| crystal | space group | system | theory | remark | result |
|---|---|---|---|---|---|
| single Cl-for-O substitution in an amorphous oxide with cation composition In:Ga:Zn = 1:1:2 | - | - | DD-PBE0 | a learned potential made the glass; not checked against measurements | SD over sites of the energy of incorporation from ½Cl$_{2}$ into an existing oxygen vacancy (charge +2 before, +1 after, Fermi level at the conduction band edge) 0.69 eV |
| m-ZrO$_{2}$ | - | Ge replacing Zr, charge -1, spin 1/2, about C1 symmetry, nucleus: Zr with 7 O at 2.04 to 2.28 Å, 3.65 Å from the atom with the most spin | PBEsol on HSE06 geometries | this charge is never the stable one; the isotropic part is numerically unsure by about 3 MHz; the isotropic part lacks core polarization | isotropic ⁹¹Zr HFCC -6.18 MHz |
| GeH$_{4}$ on O-precovered Mo(110) (half monolayer, threefold hollows, 2×1 periodicity) | - | not dissociated, surface concentration 0.89E14 cm-2 | rev-vdW-DF2 | at best metastable, as a reacted form is lower in r2SCAN+rVV10 | d$_{min}$(H_ads-Mo_surf) 1.99 Å |
| additional rhodium atom in the amorphous Ni$_{50}$Zr$_{50}$ matrix | - | relaxed from the largest voids, site-averaged | DFT (r2SCAN) | not checked against measurements; a learned potential made the glass | incorporation energy with respect to bulk Rh -1.12 eV; solution energy at the easiest hop's saddle against bulk Rh -0.27 eV |
| Si-I | - | C–Cr defect pair (C$_{Si}$–Cr$_{i}$), lowest-energy configuration for each charge state | hybrid DFT (HSE06) | the pair may not be bound | change in defect formation energy at -1.5% volumetric strain under hydrostatic deformation, charge state +1, Fermi level at the VBM -136 meV; change in defect formation energy at +1.5% volumetric strain under hydrostatic deformation, charge state +1, Fermi level at the VBM 131 meV; E$_{f}$(ε) − E$_{f}$(0) for charge state q = +1 with E$_{F}$ at the VBM, biaxial strain ε = -2% in the (001) plane, most favorable orientation -206 meV; E$_{f}$(ε) − E$_{f}$(0) for charge state q = +1 with E$_{F}$ at the VBM, biaxial strain ε = +2% in the (001) plane, most favorable orientation 351 meV; ΔE$_{form}$ (-1% strain, uniaxial stress ∥ [110], q = +1, E$_{F}$ at VBM, most stable orientation) -10 meV; ΔE$_{form}$ (+1% strain, uniaxial stress ∥ [110], q = +1, E$_{F}$ at VBM, most stable orientation) 83 meV |
| wurtzite ZnO | P63mc | N on O's site next to a vacancy of O, charge 0, spin 1/2, about Cs symmetry, nucleus: O with 4 Zn at 1.94 to 1.99 Å, 1.94 Å from the atom with the most spin, mean of 2 alike, the higher in isotropic coupling's size of 2 such | DD-PBE0 on HSE06 geometries | this charge is never the stable one | isotropic ¹⁷O hyperfine constant A$_{iso}$ -18.2 MHz; ¹⁷O axial hyperfine parameter b with A∥ = a + 2b -3.94 MHz; ¹⁷O C$_{Q}$ -0.85 MHz; local spin population from Voronoi analysis 0.026 electrons |
| a-Ga$_{2}$O$_{3}$ | - | O atom (bonded to 3 Ga at 1.88 to 1.92 Å) (the higher in coupling of 2 such), no defects, quench #2 | HSE06 on r2SCAN geometries | such values missed their lab check; a learned potential made the glass | ¹⁷O quadrupole coupling C_Q (eQV_zz/h) 5.65 MHz |
| 4H-SiC | P6$_{3}$mc | Ag interstitial migration, path: the lowest for long-range travel within one plane, charge +1 | DFT-PBEsol | not checked against measurements | migration barrier E$_{m}$ 0.38 eV |
| ligand-exchange pathway from Rh(CH$_{2}$CHCH$_{2}$)(CO)$_{2}$ + Si$_{2}$H$_{6}$ to RhH(CO)$_{2}$ + CH$_{2}$CHCH$_{2}$SiH$_{2}$SiH$_{3}$ in the gas phase | - | - | ωB97X-D3(BJ) | - | Rh–H internuclear separation for the new bond in the first-listed product 1.52 Å; Mayer bond index for the Rh-H bond formed in the first product 0.92; Hirshfeld charge q(Rh) in the first product 0.08 e; interatomic distance R(Si-C) of the newly created bond in the second product 1.89 Å; Mayer bond order between the newly bonded Si and C atoms in the second product 1.04; Hirshfeld net atomic charge on the silicon atom at the site of reaction in the second product 0.23 e |
| the gas-phase dissociative electron attachment e⁻ + MoCl(OH) → MoCl + OH⁻ | - | - | B2GP-PLYP-D3(BJ)//ωB97X-D3(BJ) | not checked against measurements | thermochemical threshold E$_{th}$(0 K) 2.35 eV |
| gas-phase reaction SiH2F2 → SiHF2 + H | - | - | ωB97M-V//PBE0-D3(BJ) | - | bond strength as the dissociation enthalpy at T = 298 K 403.8 kJ mol⁻¹; Δ$_{r}$G (298 K, 1 bar) 367 kJ mol⁻¹; Δ$_{r}$G (500 K, 1 bar) 341 kJ mol⁻¹; Δ$_{r}$G (700 K, 1 bar) 314 kJ mol⁻¹ |
| hydroxylated bixbyite Y$_{2}$O$_{3}$(111) surface with 3.1 bridging OH groups per nm² | - | surface Y atom (bonded to 6 O; 1.6 Å below the surface's top heavy atom; one of 13 alike) | PBEsol ΔSCF on r2SCAN+rVV10 geometries | its lab check passed, but had no case like this; its calibration, in a metal, may not carry over; less sure for a transition metal in a compound | Y 3d5/2 CEBE (vs. vacuum, calibrated to one measured line) 160.22 eV |
| aqueous-phase [InF$_{3}$(OH)(H$_{2}$O)$_{2}$]− | - | singlet octahedral complex | ωB97M-V/SMD//B3LYP-D4 with no outer waters | - | HOMO energy -10.351 eV; orbital energy of the possibly diffuse LUMO 0.307 eV; implicit-solvent free energy of solvation -403.1 kJ mol⁻¹; μ about the COM 15.65 D |
| Al(CH$_{3}$)F$_{2}$(a) → AlF$_{2}$(a) + CH$_{3}$(a) at the Al-terminated RuAl(100) surface | - | - | rev-vdW-DF2 | - | stretched Al-C bond length in the TS geometry (bond breaking) 3.11 Å; imaginary frequency of the transition state (magnitude, rigid slab) 82 cm⁻¹; Bader charge on the adsorbate in the transition state (net) -1.54 e; ZPE(TS) − ZPE(reactant state) -0.02 eV |
| a-In–Ga–Zn–O with cation ratio In:Ga:Zn = 4:2:3 | - | In atom (bonded to 4 O; to 5 O without the defect; 2.57 Å from the defect) at an O vacancy (charge +2; the missing O was bonded to 4 In; nearest metals In at 2.3 Å, In at 2.3 Å, In at 2.6 Å, In at 2.6 Å and In at 3.3 Å) | LAK on r2SCAN geometries | such values missed their lab check, which had only other elements; a learned potential made the glass; the sign means little, as η is near 1 | quadrupole coupling constant C_Q of ¹¹⁵In 184 MHz |
| first transition state in the aqueous cleavage of the Si-N bond of Si(NH2)2(OH)-NHSiH3 (a cluster model of silicon nitride) by water (helped by F⁻) | - | 3 further explicit waters, etchant at 1 mol/L, associative path; at this point: Si-O forms | B3LYP-D4/C-PCM | - | Si–N(leaving group) distance 1.730 Å; modulus of the imaginary frequency ω$_{i}$ 136 cm⁻¹; Si···O distance for the bond being formed 2.400 Å; angle between the forming bond and the leaving-group bond 82 degrees |
| O_i in a-In-Ga-Zn-O (In:Ga:Zn = 3:1:1) | - | charge -2, as an oxide ion, with O bonded to In at 2.07 Å, In at 2.12 Å, In at 2.16 Å | DFT (r2SCAN) | a learned potential made the glass | highest harmonic frequency from a partial Hessian of the defect atoms only 575 cm⁻¹; net atomic charge of that O from Bader analysis -1.27 e |
| gas-phase I⁺ formation via e⁻ + FeI → Fe + I⁺ + 2e⁻ | - | - | CCSD(T)//ωB97X-D3(BJ) | not checked against measurements; includes a large, rough spin-orbit shift; a ground state's spin is unsure | thermochemical threshold E$_{th}$(0 K) 12.35 eV |
| clean Ta(110) | - | ordered monolayer of the thiol C6H6S (R-SH → RS* + ½ H2, R = phenyl), 5.21 × 10¹⁴ molecules/cm², 2 per cell | rev-vdW-DF2 | - | average number of molecule–surface bonds 3.5 per molecule; average adsorbate–substrate bond length d(S–Ta) 2.53 Å |
| α-Al$_{2}$O$_{3}$ | R$\bar{3}$c | Sb replacing Al, charge +1, spin 1/2, about C3 symmetry, nucleus: O with 3 Al at 1.89 to 2.03 Å and 1 Sb at 2.11 Å, 2.11 Å from the atom with the most spin, mean of 3 alike | r2SCAN on HSE06 geometries | this charge is never the stable one | ¹⁷O C$_{Q}$ 2.62 MHz; local spin population from Voronoi analysis 0.044 electrons |
| Ga-Zn-O in the amorphous phase (Ga:Zn at. ratio 2:1) | - | Zn atom (bonded to 4 O; 2.94 Å from the defect) at interstitial H (charge -1; as a hydroxyl; nearest metals Ga at 2.4 Å, Zn at 2.4 Å, Ga at 2.7 Å, Ga at 2.9 Å and Ga at 2.9 Å) | DFT (r2SCAN) | such values missed their lab check; a learned potential made the glass; metals trap two of the electrons, and in HSE06 such forms are almost never as stable as charge +1; includes a lasting rearrangement of the glass | C_Q(⁶⁷Zn) 33.3 MHz; electric-field-gradient (EFG) asymmetry η 0.21 |
| gaseous AlH2(OMe) | - | name: dihydrido(methoxo)aluminium | ωB97M-V//ωB97X-D3(BJ) | - | O 2p character of the vertically ionized orbital 49 %; H 1s character of the vertically ionized orbital 39 %; Al 3p character of the vertically ionized orbital 5 %; C 2p character of the vertically ionized orbital 4 %; root-mean-square (RMS) radius of the orbital from which the electron is removed in vertical ionization 1.8 Å |
| a-In–Ga–Zn–O with cation ratio In:Ga:Zn = 10:1:1 | - | In atom (bonded to 5 O; to 6 O without the defect; 2.33 Å from the defect) at an O vacancy (charge 0; the missing O was bonded to 3 In; nearest metals In at 2.0 Å, In at 2.1 Å, In at 2.3 Å, In at 2.9 Å and Zn at 3.2 Å) | HSE06 on r2SCAN geometries | such values missed their lab check, which had only other elements; a learned potential made the glass; it may ionize in a larger cell | quadrupole coupling constant C_Q of ¹¹⁵In -237 MHz |
| gaseous RhI(CO)2⁺ | - | doublet, cation of: dicarbonyliodorhodium | ωB97X-D3(BJ) | - | r(Rh-I) 2.465 Å; center-to-ligand d$_{min}$(Rh–C) 1.839 Å; maximum Rh–C distance (central atom to ligand) 1.998 Å; angle between two Rh–C bonds 92 degrees; min ∠C-Rh-I 89 degrees; maximum C–Rh–I valence angle 156 degrees |
| wurtzite-type Al$_{0.75}$Sc$_{0.25}$N containing O at 6.25% of anion sites and charge-balancing cation vacancies at 2.08% of cation sites | - | fully relaxed Al$_{35}$Sc$_{12}$N$_{45}$O$_{3}$ supercell, one special quasi-random structure | DFT (LDA) | - | longitudinal wave velocity along the c axis at constant electric displacement 9.10 km s⁻¹ |
| amorphous MoO$_{3}$ slab with a surface OH density of 4.1 per nm², modeling the native oxide on molybdenum | - | inhibitor layer of ethanol (bound by EtOH + OH* → C2H5O* + H2O), surface cell area 1.46 nm², 0.7 molecules nm⁻² | r2SCAN+rVV10 | one patch of a glass that a learned potential made | average length of the O–Mo bonds anchoring the molecules to the surface 2.09 Å; average total Bader charge of the largest chemisorbed fragment of a molecule -0.51 e; change in the cell's dipole moment from the uninhibited surface (positive if its positive end points outward) 0.25 e Å |
| amorphous HfO2 with 6.7 OH per nm² | - | reaction C4H10O3P* + H* → BuPO3H2 at a full inhibitor layer of butylphosphonic acid (bound by BuPO3H2 + OH* → PC4H10O3* + H2O; 3.3 per nm²), 1.19 nm² cell | transition-state theory on optB88-vdW//r2SCAN+rVV10 | r2SCAN+rVV10 missed its lab check on layers' densities and losses; an unconfirmed saddle; one patch of a glass that a learned potential made; other bonds change too; the loss may only thin the layer; with estimated vibrations | log10(net TOF / s⁻¹) at 150 °C, without competing reactions -24.6; log10(net TOF / s⁻¹) at 250 °C, without competing reactions -15.8; log10(net TOF / s⁻¹) at 350 °C, without competing reactions -9.9; log10(net TOF / s⁻¹) at 450 °C, without competing reactions -5.7 |
| cubic GaAs | - | Li replacing Ga, [defect] = 1×10²⁰ cm⁻³, q = -2, ignoring scattering from mobile carriers | HSE06 (partly with r2SCAN force constants) + T-matrix and Boltzmann transport | the same calculation in r2SCAN missed its lab check on dopants that give free carriers; the defect's scattering is probably a little low; the change in the bonds probably reaches beyond the atoms calculated; from a small supercell, whose images affect the defect strongly | κ$_{L}$ reduction at 300 K 45 %; additional thermal resistivity at 300 K 18 m K/kW |
| ScRhGe | Pnma | r2SCAN structure, axes b < a < c | LAK | - | areal ballistic conductance for transport normal to the (001) plane 0.239 ×10¹⁵ S/m²; areal ballistic conductance for transport normal to the (100) plane 0.222 ×10¹⁵ S/m²; areal ballistic conductance for transport normal to the (010) plane 0.313 ×10¹⁵ S/m²; areal ballistic conductance for transport normal to the (110) plane 0.291 ×10¹⁵ S/m²; areal ballistic conductance for transport normal to the (101) plane 0.250 ×10¹⁵ S/m²; areal ballistic conductance for transport normal to the (011) plane 0.310 ×10¹⁵ S/m² |
| the reaction Ni(iPr-amd)2* → Ni(iPr-amd)* + iPr-amd* on Al/Ni-terminated NiAl(110) | - | iPr-amd: N,N'-diisopropylacetamidinate | harmonic transition-state theory on RPBE//rev-vdW-DF2 | the barrier may be far too high, as the path may not begin at the reactant's lowest pose; only an estimate, as no saddle converged | log10 of the reverse rate constant in s⁻¹ at 300 °C, per site at unit coverages -14.3; log10 of the reaction probability per incident gas molecule at 300 °C -27.4 |
| combined attack of HF and H$_{3}$O⁺ in aqueous solution that cleaves the Si–N bond at a Si(OH)-NH vertex of the Si$_{4}$(NH)$_{6}$ cage (silicon nitride cluster model, H on the other vertices) | - | direct mechanism with no adduct intermediate, 3 additional explicit waters, preformed etchant complex at 1 mol/L | ωB97M-V/C-PCM//B3LYP-D4 | this method missed its lab check | Gibbs free energy of association of the separated reactants into the reactant complex at 25 °C -35.6 kJ mol⁻¹; free-energy barrier from the separated reactants for Si–F bond formation and Si–N bond cleavage at 25 °C -21.5 kJ mol⁻¹; Gibbs free energy change from the separated reactants to the product complex at 25 °C -162.9 kJ mol⁻¹ |
| amorphous SiO$_{2}$ with 4.1 OH per 100 Å² of surface | - | reaction Ru(chd)(CO)3 → Ru(chd)(CO)2* + CO (Ru(chd)(CO)3 = tricarbonyl(1,3-cyclohexadiene)ruthenium) at a full inhibitor layer of trimethoxy(propyl)silane (bound by Si(nPr)(OMe)3 + H* → SiC5H13O2* + CH4O; 2.8 per nm²), less one molecule per cell,, 1.45 nm² supercell, gas pressure 10 Pa | transition-state theory on HSE06-D3(BJ)//r2SCAN+rVV10 | not checked against measurements; an unconfirmed saddle; one patch of a glass that a learned potential made; the separated products may be too high; the slab has a lower form; with estimated vibrations | log10(net TOF / s⁻¹) at 150 °C, without competing reactions -13.9; log10(net TOF / s⁻¹) at 250 °C, without competing reactions -11.5; log10(net TOF / s⁻¹) at 350 °C, without competing reactions -9.9 |